DFT results

When the (100) facet of cubic Na3PSe4 [I-43m] (terminated by 2 Se over Na3P, from the bulk band edges) is calculated with r2SCAN, the electron affinity is 4.08 eV. When the (100) facet of orthorhombic Y6RhTe2 [Pnma] (terminated by YTe over Y) is calculated with r2SCAN+rVV10, the surface relaxation Δz of the outer Y atoms (relative to the slab center, outward positive) is -0.20 Å and the surface relaxation Δz of the outer Te atoms (relative to the slab center, outward positive) is -0.06 Å. When the F_O defect in monoclinic Bi2(SeO3)3 [P2_1/c] (reduced coordinates (0.06, 0.05, 0.43), position 4e) is calculated with DD-RSH-CAM (remark: further charges may be stable), the trap level Et − Ev (+1/-1) is 3.51 eV and the trap depth Ec − Et (+1/-1) is 2.35 eV. When the (100) facet of cubic W7Mo [Im-3m] (terminated by half a layer of W over W3Mo) is calculated with r2SCAN, the direction-averaged surface stress (tensile positive) is 3.3 N/m. When the (100) facet of tetragonal Ba3TiO5 [I4/mcm] (terminated by Ba over 2 O, from the bulk band edges) is calculated with r2SCAN, the electron affinity is -1.12 eV. When the N_S defect in triclinic Nb2S9 [P-1] (Wyckoff position 2i (0.01, 0.58, 0.79), at the chemical potential limit that most favours the defect) is calculated with r2SCAN+rVV10 with HSE06 band edges, the formation energy with the Fermi level at midgap is 2.41 eV. When a random alloy of Ge1−xSnx (x = 0.111) [Fd-3m] is calculated with r2SCAN, the atomic volume is 24.1 Å³/atom. We ran PBE0 on F on O's site next to a vacancy of Al in alpha-Al2O3 [R-3c] (remark: F_O–v_Al(+3) can rearrange into a lower defect; the host may rearrange around F_O–v_Al(+3); v_Al(+2) can rearrange into a lower defect; the host may rearrange around v_Al(+2); v_Al can rearrange into a lower defect) and found that its binding energy Eb (isolated defects minus complex) for (F_O-V_Al) (q = +3) formed from F_O (q = +1) + V_Al (q = +2) is 0.27 eV. We ran r2SCAN on the (001) facet of tetragonal MgCdSi2As4 [I-4] (terminated by half a layer of As over MgSi, from the bulk band edges) and found that its electron affinity is 3.96 eV. We ran r2SCAN with HSE06 band edges on the H_i defect in wurtzite ZnSe [P6_3mc] and found that its trap level Et − Ev (+1/-1) is 1.54 eV and its trap depth Ec − Et (+1/-1) is 0.91 eV. When the Dy_Zr defect in triclinic Hf3ZrO8 [P-1] is calculated with r2SCAN with HSE06 band edges, the 0–0 transition energy for electron capture starting from charge state 0 is 4.75 eV, the Franck–Condon relaxation energy on electron trapping by the 0 charge state is 1.05 eV, the mean phonon energy ħω for electron capture at q = 0 is 50 meV, the Huang–Rhys factor (lower bound) for electron capture in the 0 charge state is 21.1, the classical NMP barrier (e⁻ capture, initial charge state 0) is 3.25 eV and the vertical emission energy for radiative electron capture by the 0 state is 3.70 eV. When the (001) facet of triclinic AgTi4(PO4)6 [P-1] (terminated by Ti (out of TiO2) over 2 O (out of TiO2) and O, from the bulk band edges) is calculated with r2SCAN, the IP is 8.49 eV. When the (001) surface of KNiGa2(PO4)3·2H2O [C2/c] (ending in O over half a plane of H and OH, from the bulk band edges) is calculated with HSE06, the IP is 8.77 eV. When the (001) facet of tetragonal SrSnF4 [P4/nmm] (terminated by Sn over 2 F, from the bulk band edges) is calculated with r2SCAN+rVV10, the IP is 5.92 eV. We ran r2SCAN on the (111) facet of cubic TiNiCuIn [F-43m] (terminated by In over Ni) and found that its E_vac − EF is 4.08 eV. We ran r2SCAN on the (001) facet of tetragonal YAgSe2 [P-42_1m] (terminated by 2 Se over Y) and found that its surface relaxation Δz of the outer Se atoms (relative to the slab center, outward positive) is 0.08 Å. We ran r2SCAN with HSE06 band edges on the As_Ta defect in anosovite-type Ta3N5 (crystallographic site 8f, atomic coordinates (0, 0.13, 0.56)) (remark: further charges may be stable) and found that its trap level Et − Ev (+4/0) is 0.69 eV, its trap depth Ec − Et (+4/0) is 1.55 eV, its trap level Et − Ev (0/-2) is 1.80 eV and its trap depth Ec − Et (0/-2) is 0.43 eV. We ran r2SCAN on the (001) facet of orthorhombic SrGe2B2O8 [Pnma] (terminated by Ge2O2 over O) and found that its surface relaxation Δz of the outer O atoms (relative to the slab center, outward positive) is 0.41 Å and its surface relaxation Δz of the outer Ge atoms (relative to the slab center, outward positive) is -0.83 Å. We ran HSE06 on the V_Sn defect in monoclinic TiSnO4 [Cm] (on the 2a site, fractional coordinates 0.68, 0, 0.65) and found that its trap level Et − Ev (+1/0) is 1.31 eV, its trap depth Ec − Et (+1/0) is 2.36 eV, its trap level Et − Ev (0/-1) is 1.31 eV and its trap depth Ec − Et (0/-1) is 2.36 eV. We ran r2SCAN on the (001) surface of CaCo2Si2 [I4/mmm] (ending in Si over 2 Co) and found that its E_vac − EF is 4.79 eV. When the (101) facet of orthorhombic HfNiGe [Pnma] (terminated by Ge over Hf) is calculated with r2SCAN, the surface relaxation Δz of the outer Ge atoms (relative to the slab center, outward positive) is 0.07 Å. We ran r2SCAN+rVV10 with HSE06 band edges on the V_Se defect in hexagonal WMo3Se8 [P-6m2] (2h (1/3, 2/3, z) site with z = 0.44, growth conditions minimizing the defect formation energy) (remark: further charges may be stable) and found that its formation energy in the 0 charge state with the Fermi level at the valence band maximum is 2.06 eV and its formation energy in the -1 charge state with the Fermi level at the valence band maximum is 2.94 eV. When O on P's site next to a vacancy of P in zinc-blende InP [F-43m] is calculated with HSE06 (remark: the host may rearrange around O_P–v_P(+2)), the metastable trap level Et − Ev (+2/+1) is 0.78 eV and the metastable trap depth Ec − Et (+2/+1) is 0.57 eV. When the F_O defect in monoclinic Bi2Mo3O12 [P2_1/c] (Wyck. 4e, frac. coords 0.38 0.21 0.43, defect's lowest-energy growth limit) is calculated with r2SCAN with HSE06 band edges (remark: further charges may be stable), the formation energy with the Fermi level at midgap is -0.21 eV. When the (010) facet of orthorhombic La3Pd5Si [Imma] (terminated by LaPdSi over 2 Pd) is calculated with r2SCAN, the E_vac − EF is 3.48 eV. When the (101) surface of MgNi2O4 [I41/a] (ending in half a plane of Ni over Mg) is calculated with r2SCAN, the surface formation energy is 1.67 J/m². When the (001) facet of monoclinic YSc2Te4 [C2/m] (terminated by Sc over Te) is calculated with r2SCAN+rVV10, the E_vac − EF is 2.78 eV. When the (01-12) facet of rhombohedral FeTi2(PO4)3 [R-3c] (terminated by half a layer of O over half a layer of Fe, half a layer of O and 2 O) is calculated with r2SCAN, the site-projected magnetic moment of the outermost Fe atoms is 3.18 μ_B and the site-projected magnetic moment of the outermost Ti atoms is 0.01 μ_B. When the H_i–F_O center in hafnon (HfSiO4) is calculated with PBE0, the binding energy Eb (isolated defects minus complex) for (F_O-H_i) (q = +2) formed from F_O (q = +1) + H_i (q = +1) is -0.27 eV and the binding energy Eb (isolated defects minus complex) for (F_O-H_i) (q = 0) formed from F_O (q = +1) + H_i (q = -1) is 1.37 eV. We ran r2SCAN on the (10-10) surface of kagome FeSn [P6/mmm] (ending in half a plane of FeSn over Sn) and found that its site-projected magnetic moment of the outermost Fe atoms is 2.71 μ_B. When As on Se's site in SiSe2 [I-42d] (in the growth that favours it most) is calculated with r2SCAN+rVV10 with HSE06 band edges, the formation energy with the Fermi level at midgap is 0.94 eV. When the Y_Ge defect in hexagonal Y3CuGeS7 [P6_3] (under the most favorable growth conditions for the defect) is calculated with r2SCAN with HSE06 band edges (remark: further charges may be stable), the formation energy in the +1 charge state with the Fermi level at the valence band maximum is 3.67 eV, the formation energy in the 0 charge state with the Fermi level at the valence band maximum is 2.94 eV and the formation energy in the -1 charge state with the Fermi level at the valence band maximum is 3.33 eV.